Computed values

an additional H atom in a-Ta$_{75}$Si$_{25}$ (energetically most favourable site in one cell, with tantalum neighbours 1.96, 1.97, 1.98 and 2.09 Å away, ZPVE omitted) was studied in PBEsol on rescaled r2SCAN geometries (remark: the same calculation in r2SCAN missed its lab check on diffusion barriers; a learned potential made the glass), where its solution energy at the most stable site (per atom, from H2 gas) equals -0.64 eV.